DFT results

Compound & Space group & Case & Method & Remark & Result \\
\hline
MgCd4O5 & I4/m & electrons & HSE06+SOC & - & Seebeck coefficient at 300 K and a carrier concentration of 1e+18 cm⁻³ -288 μV K⁻¹; Seebeck coefficient at 300 K and a carrier concentration of 1e+19 cm⁻³ -117 μV K⁻¹; Seebeck coefficient at 300 K and a carrier concentration of 1e+20 cm⁻³ -30 μV K⁻¹ \\
Zn₂PtO₄ (zinc platinum oxide) & P4₃22 & conduction electrons & HSE06+SOC & - & Seebeck coefficient at 300 K and a carrier concentration of 1e+18 cm⁻³ -564 μV K⁻¹; Seebeck coefficient at 300 K and a carrier concentration of 1e+19 cm⁻³ -367 μV K⁻¹; Seebeck coefficient at 300 K and a carrier concentration of 1e+20 cm⁻³ -181 μV K⁻¹; Seebeck coefficient at 300 K and a carrier concentration of 1e+21 cm⁻³ -49 μV K⁻¹ \\
HfOS & P2₁3 & positive charge carriers (holes) & HSE06+SOC & - & Seebeck coefficient at 300 K and a carrier concentration of 1e+18 cm⁻³ 541 μV K⁻¹; Seebeck coefficient at 300 K and a carrier concentration of 1e+19 cm⁻³ 344 μV K⁻¹; Seebeck coefficient at 300 K and a carrier concentration of 1e+20 cm⁻³ 161 μV K⁻¹; Seebeck coefficient at 300 K and a carrier concentration of 1e+21 cm⁻³ 52 μV K⁻¹ \\
SrLaAgSe2S & Cmcm & holes & r2SCAN+SOC & - & Seebeck coefficient at 300 K and a carrier concentration of 1e+18 cm⁻³ 551 μV K⁻¹; Seebeck coefficient at 300 K and a carrier concentration of 1e+19 cm⁻³ 355 μV K⁻¹; Seebeck coefficient at 300 K and a carrier concentration of 1e+20 cm⁻³ 175 μV K⁻¹; Seebeck coefficient at 300 K and a carrier concentration of 1e+21 cm⁻³ 62 μV K⁻¹ \\
K2U2O7 & P21/c & holes & r2SCAN+SOC & - & Seebeck coefficient at 300 K and a carrier concentration of 1e+18 cm⁻³ 630 μV K⁻¹; Seebeck coefficient at 300 K and a carrier concentration of 1e+19 cm⁻³ 432 μV K⁻¹; Seebeck coefficient at 300 K and a carrier concentration of 1e+20 cm⁻³ 239 μV K⁻¹; Seebeck coefficient at 300 K and a carrier concentration of 1e+21 cm⁻³ 80 μV K⁻¹ \\
NaIO2F2 & Cmcm & electrons & r2SCAN+SOC & - & Seebeck coefficient at 300 K and a carrier concentration of 1e+18 cm⁻³ -702 μV K⁻¹; Seebeck coefficient at 300 K and a carrier concentration of 1e+19 cm⁻³ -504 μV K⁻¹; Seebeck coefficient at 300 K and a carrier concentration of 1e+20 cm⁻³ -305 μV K⁻¹; Seebeck coefficient at 300 K and a carrier concentration of 1e+21 cm⁻³ -114 μV K⁻¹ \\
ordered Mg₀.₁₂₅Zn₀.₈₇₅O & P3m1 & conduction electrons & r2SCAN+SOC & - & Seebeck coefficient at 300 K and a carrier concentration of 1e+18 cm⁻³ -304 μV K⁻¹; Seebeck coefficient at 300 K and a carrier concentration of 1e+19 cm⁻³ -129 μV K⁻¹; Seebeck coefficient at 300 K and a carrier concentration of 1e+20 cm⁻³ -35 μV K⁻¹ \\
MgSc2S4 & Fd-3m & holes & r2SCAN+SOC & - & Seebeck coefficient at 300 K and a carrier concentration of 1e+18 cm⁻³ 570 μV K⁻¹; Seebeck coefficient at 300 K and a carrier concentration of 1e+19 cm⁻³ 374 μV K⁻¹; Seebeck coefficient at 300 K and a carrier concentration of 1e+20 cm⁻³ 193 μV K⁻¹; Seebeck coefficient at 300 K and a carrier concentration of 1e+21 cm⁻³ 75 μV K⁻¹ \\
SrPt₄P₆ (strontium platinum phosphide) & C2/c & positive charge carriers (holes) & HSE06+SOC & - & Seebeck coefficient at 300 K and a carrier concentration of 1e+18 cm⁻³ 561 μV K⁻¹; Seebeck coefficient at 300 K and a carrier concentration of 1e+19 cm⁻³ 364 μV K⁻¹; Seebeck coefficient at 300 K and a carrier concentration of 1e+20 cm⁻³ 176 μV K⁻¹; Seebeck coefficient at 300 K and a carrier concentration of 1e+21 cm⁻³ 45 μV K⁻¹ \\
Ca₃LaRhO₆ (calcium lanthanum rhodium oxide) & R3̄c & positive charge carriers (holes) & HSE06+SOC & - & Seebeck coefficient at 300 K and a carrier concentration of 1e+18 cm⁻³ 714 μV K⁻¹; Seebeck coefficient at 300 K and a carrier concentration of 1e+19 cm⁻³ 516 μV K⁻¹; Seebeck coefficient at 300 K and a carrier concentration of 1e+20 cm⁻³ 318 μV K⁻¹; Seebeck coefficient at 300 K and a carrier concentration of 1e+21 cm⁻³ 127 μV K⁻¹ \\
Tl3TaS4 & I-43m & holes & r2SCAN+SOC & - & Seebeck coefficient at 300 K and a carrier concentration of 1e+18 cm⁻³ 678 μV K⁻¹; Seebeck coefficient at 300 K and a carrier concentration of 1e+19 cm⁻³ 479 μV K⁻¹; Seebeck coefficient at 300 K and a carrier concentration of 1e+20 cm⁻³ 284 μV K⁻¹; Seebeck coefficient at 300 K and a carrier concentration of 1e+21 cm⁻³ 107 μV K⁻¹ \\
La₃WN₅ (lanthanum tungsten nitride) & I4/mcm & conduction electrons & HSE06+SOC & - & Seebeck coefficient at 300 K and a carrier concentration of 1e+18 cm⁻³ -632 μV K⁻¹; Seebeck coefficient at 300 K and a carrier concentration of 1e+19 cm⁻³ -435 μV K⁻¹; Seebeck coefficient at 300 K and a carrier concentration of 1e+20 cm⁻³ -246 μV K⁻¹; Seebeck coefficient at 300 K and a carrier concentration of 1e+21 cm⁻³ -91 μV K⁻¹ \\
Mg₂Nb₂O₇ (magnesium niobium oxide) & C2/m & conduction electrons & HSE06+SOC & - & Seebeck coefficient at 300 K and a carrier concentration of 1e+18 cm⁻³ -599 μV K⁻¹; Seebeck coefficient at 300 K and a carrier concentration of 1e+19 cm⁻³ -402 μV K⁻¹; Seebeck coefficient at 300 K and a carrier concentration of 1e+20 cm⁻³ -212 μV K⁻¹; Seebeck coefficient at 300 K and a carrier concentration of 1e+21 cm⁻³ -69 μV K⁻¹ \\
Ba₄B₂ON₄ & Cmce & positive charge carriers (holes) & HSE06+SOC & - & Seebeck coefficient at 300 K and a carrier concentration of 1e+18 cm⁻³ 658 μV K⁻¹; Seebeck coefficient at 300 K and a carrier concentration of 1e+19 cm⁻³ 459 μV K⁻¹; Seebeck coefficient at 300 K and a carrier concentration of 1e+20 cm⁻³ 260 μV K⁻¹; Seebeck coefficient at 300 K and a carrier concentration of 1e+21 cm⁻³ 69 μV K⁻¹ \\
BaAu₂P₄ (barium gold phosphide) & Fddd & positive charge carriers (holes) & HSE06+SOC & - & Seebeck coefficient at 300 K and a carrier concentration of 1e+18 cm⁻³ 525 μV K⁻¹; Seebeck coefficient at 300 K and a carrier concentration of 1e+19 cm⁻³ 326 μV K⁻¹; Seebeck coefficient at 300 K and a carrier concentration of 1e+20 cm⁻³ 133 μV K⁻¹; Seebeck coefficient at 300 K and a carrier concentration of 1e+21 cm⁻³ 21 μV K⁻¹ \\
Tl2SnAs2S6 & P-3 & holes & r2SCAN+SOC & The undoped crystal's own electrons and holes change the coefficient by 10 μV/K or more up to 10¹⁸ per cm³ at 900 K, and the second set's often at heavier doping and lower temperature too. Those values hang on the gap, and on giving electrons and holes the same relaxation time. r2SCAN usually makes a gap too narrow. HSE06 gives these bands a gap of 1.64 eV & Seebeck coefficient at 300 K and a carrier concentration of 1e+18 cm⁻³ 687 μV K⁻¹; Seebeck coefficient at 300 K and a carrier concentration of 1e+19 cm⁻³ 489 μV K⁻¹; Seebeck coefficient at 300 K and a carrier concentration of 1e+20 cm⁻³ 292 μV K⁻¹; Seebeck coefficient at 300 K and a carrier concentration of 1e+21 cm⁻³ 112 μV K⁻¹ \\
LaOS & Cmce & conduction electrons & HSE06+SOC & - & Seebeck coefficient at 300 K and a carrier concentration of 1e+18 cm⁻³ -678 μV K⁻¹; Seebeck coefficient at 300 K and a carrier concentration of 1e+19 cm⁻³ -481 μV K⁻¹; Seebeck coefficient at 300 K and a carrier concentration of 1e+20 cm⁻³ -287 μV K⁻¹; Seebeck coefficient at 300 K and a carrier concentration of 1e+21 cm⁻³ -116 μV K⁻¹ \\
α-RhBi₂ & - & positive charge carriers (holes) & HSE06+SOC & - & Seebeck coefficient at 300 K and a carrier concentration of 1e+18 cm⁻³ 35 μV K⁻¹; Seebeck coefficient at 300 K and a carrier concentration of 1e+19 cm⁻³ 42 μV K⁻¹; Seebeck coefficient at 300 K and a carrier concentration of 1e+20 cm⁻³ 82 μV K⁻¹; Seebeck coefficient at 300 K and a carrier concentration of 1e+21 cm⁻³ 54 μV K⁻¹ \\
CsLaS₂ (cesium lanthanum sulfide) & R3̄m & positive charge carriers (holes) & r2SCAN+SOC & - & Seebeck coefficient at 300 K and a carrier concentration of 1e+18 cm⁻³ 696 μV K⁻¹; Seebeck coefficient at 300 K and a carrier concentration of 1e+19 cm⁻³ 499 μV K⁻¹; Seebeck coefficient at 300 K and a carrier concentration of 1e+20 cm⁻³ 308 μV K⁻¹; Seebeck coefficient at 300 K and a carrier concentration of 1e+21 cm⁻³ 140 μV K⁻¹ \\
Cu2InGaS4 & I-42m & electrons & r2SCAN+SOC & The undoped crystal's own electrons and holes change the coefficient by 10 μV/K or more up to 10¹⁸ per cm³ at 900 K, and the second set's often at heavier doping and lower temperature too. Those values hang on the gap, and on giving electrons and holes the same relaxation time. r2SCAN usually makes a gap too narrow. HSE06 gives these bands a gap of 1.42 eV & Seebeck coefficient at 300 K and a carrier concentration of 1e+18 cm⁻³ -244 μV K⁻¹; Seebeck coefficient at 300 K and a carrier concentration of 1e+19 cm⁻³ -91 μV K⁻¹; Seebeck coefficient at 300 K and a carrier concentration of 1e+20 cm⁻³ -29 μV K⁻¹ \\
cubic CaTiO3 & Pm-3m & holes & r2SCAN+SOC & - & Seebeck coefficient at 300 K and a carrier concentration of 1e+18 cm⁻³ 709 μV K⁻¹; Seebeck coefficient at 300 K and a carrier concentration of 1e+19 cm⁻³ 511 μV K⁻¹; Seebeck coefficient at 300 K and a carrier concentration of 1e+20 cm⁻³ 316 μV K⁻¹; Seebeck coefficient at 300 K and a carrier concentration of 1e+21 cm⁻³ 142 μV K⁻¹ \\
alpha-Ge & - & conduction electrons & r2SCAN+SOC & The undoped crystal's own electrons and holes change the coefficient by 10 μV/K or more up to 10¹⁸ per cm³ at 600 K and up to 10¹⁹ at 900 K, and the second set's often at heavier doping and lower temperature too. Those values hang on the gap, and on giving electrons and holes the same relaxation time. r2SCAN usually makes a gap too narrow. HSE06 gives these bands a gap of 0.69 eV & Seebeck coefficient at 300 K and a carrier concentration of 1e+18 cm⁻³ -370 μV K⁻¹; Seebeck coefficient at 300 K and a carrier concentration of 1e+19 cm⁻³ -213 μV K⁻¹; Seebeck coefficient at 300 K and a carrier concentration of 1e+20 cm⁻³ -75 μV K⁻¹ \\
MgB₂O₄ & C2/c & conduction electrons & r2SCAN+SOC & - & Seebeck coefficient at 300 K and a carrier concentration of 1e+18 cm⁻³ -423 μV K⁻¹; Seebeck coefficient at 300 K and a carrier concentration of 1e+19 cm⁻³ -231 μV K⁻¹; Seebeck coefficient at 300 K and a carrier concentration of 1e+20 cm⁻³ -79 μV K⁻¹ \\
WO₂F₂ & Pmc2₁ & positive charge carriers (holes) & r2SCAN+SOC & - & Seebeck coefficient at 300 K and a carrier concentration of 1e+18 cm⁻³ 629 μV K⁻¹; Seebeck coefficient at 300 K and a carrier concentration of 1e+19 cm⁻³ 430 μV K⁻¹; Seebeck coefficient at 300 K and a carrier concentration of 1e+20 cm⁻³ 232 μV K⁻¹; Seebeck coefficient at 300 K and a carrier concentration of 1e+21 cm⁻³ 53 μV K⁻¹ \\